Computed values

## monoclinic Cd2ZnTe3 (Cc), Li(Cd)
the study of a defect (r²SCAN+rVV10, against HSE06's band edges) results
E_form (mid-gap Fermi level, growth conditions favoring the defect): 0.06 eV
ΔHf of the defect at EF = E_VBM + Eg/2 on its energetically preferred site, in its most favorable growth limit: 0.06 eV

## 24R-carborundum, Co(Si)
the study of a defect (r²SCAN, against HSE06's band edges) results
E_form (mid-gap Fermi level, growth conditions favoring the defect): 3.69 eV

## tetragonal ordered Mg0.5Zn0.5Te (P-4m2), Sn(Te)
the study of a defect (r²SCAN+rVV10, against HSE06's band edges) results
E_form (mid-gap Fermi level, growth conditions favoring the defect): 2.26 eV

## triclinic Sr7V4Te12O41 (P-1), Ti(V)
the study of a defect (r²SCAN, against HSE06's band edges) results
E_form (mid-gap Fermi level, growth conditions favoring the defect): 0.99 eV

## tetragonal ordered CdSn0.5Si0.5As2 (I-4), Sb(Si)
the study of a defect (r²SCAN+rVV10, against HSE06's band edges) results
E_form (mid-gap Fermi level, growth conditions favoring the defect): 0.57 eV

## pyrochlore yttrium digermanate, Rh(Ge)
the study of a defect (r²SCAN, against HSE06's band edges) results
E_form (mid-gap Fermi level, growth conditions favoring the defect): 0.39 eV

## Au2(SeO3)2(SeO4) (Cmc21), P on Se's site
the study of a defect (r²SCAN+rVV10, against HSE06's band edges) results
E_form (mid-gap Fermi level, growth conditions favoring the defect): 1.34 eV

## monoclinic SnNbO4 (Cm), N(O)
the study of a defect (r²SCAN, against HSE06's band edges) results
E_form (mid-gap Fermi level, growth conditions favoring the defect): 1.42 eV